Simulation summary

Formula  System  Method  Remark  Quadrupole coupling C_Q of ⁶⁷Zn [MHz]
a-InGaZnO4 obtained at a quenching rate of 270 K ps⁻¹  Zn atom (bonded to 4 O; 2.60 Å from the defect) at interstitial H (charge -1; as a hydroxyl; nearest metals Zn at 2.6 Å, In at 2.7 Å, In at 2.7 Å, In at 2.7 Å and In at 2.9 Å)  LAK on r2SCAN geometries  such values missed their lab check; a learned potential made the glass; it may ionize in a larger cell; metals trap two of the electrons, and in HSE06 such forms are almost never as stable as charge +1  29.6